Computed values

crystal; space group; system; theory; remark; result
BaMg2InGa; I4mm; neutral Vac_Mg center, supercell of 25 atoms; HSEsol; -; average DOS within approximately ±0.4 eV of the Fermi level 0.487 states/eV per atom
BaP2O4H4; Ccce; neutral Vac_O center, supercell of 44 atoms; r²SCAN+D3(BJ); -; "mean outward NN displacement Δr around the defect -0.233 Å; displacement d_max of the most displaced host atom 0.241 Å"
elpasolite-type K2LiFeF6; Fm-3m; neutral K vacancy, 30-atom cell; HISS; doubtful: the run may have ended in a false, metastable or unconverged electronic or spin state; "computed maximum gap around the Fermi energy 4.376 eV; computed energy gap between occupied and unoccupied states 0.000 eV; largest single-site spin moment (m_max) 4.307 Bohr magnetons"
MgY2CoO6; R-3; (11-20) surface, 5.4 Å film; HSE06; -; electron affinity 4.60 eV
NaCuCdS2; P3m1; Ag_Cd center, site fraction 1/9; HSE06; -; "computed maximum gap around the Fermi energy 1.380 eV; computed energy gap between occupied and unoccupied states 0.000 eV"
Ca2Pd; P-62m; (10-10) face, film thickness 6.8 Å; HSE06; doubtful: the gap is so narrow that the bands may be crossed or inverted; computed smallest direct gap 0.144 eV
UCrO4; P21/c; (0 0 1) face, film thickness 8.0 Å; MACE-MPA-0 (machine-learned potential); -; surface energy σ 0.69 J/m^2
CuHg2InS4; Pmn21; Ni_Cu center, site fraction 1/4; PBEsol; -; energy of substitution 0.58 eV
Zr3AgZn2; P4/mmm; -; BEEF-vdW; -; average DOS within approximately ±0.4 eV of the Fermi level 0.771 states/eV per atom
ZrNb2Te6; C2/m; sheet, 1 layer; rVV10; -; formation energy from the elements -0.36 eV per atom
Ba2RhNi2; R-3m; (11-20) surface, 4.2 Å film; HSE06; -; E_vac − E_F 2.62 eV
AcCuTeO6; P312; -; r²SCAN+D3(BJ); -; electron band mass 1.51 m₀
RhAsS; P213; (0 0 1) face, film thickness 11.5 Å; PET-OMat-S (machine-learned potential); -; surface energy σ 1.01 J/m^2
ZrTiZnGa; I-4m2; (1 0 0) face, film thickness 4.1 Å; r²SCAN; -; E_vac − E_F 3.73 eV
RuIr2Co; I4/mmm; (100) surface, 5.6 Å film; N12; doubtful; average DOS within approximately ±0.2 eV of the Fermi level 1.625 states/eV per atom
Fr5HF4; I4/m; (0 0 1) face, film thickness 9.2 Å; PET-MAD-S 1.6 (machine-learned potential); -; surface energy σ 0.11 J/m^2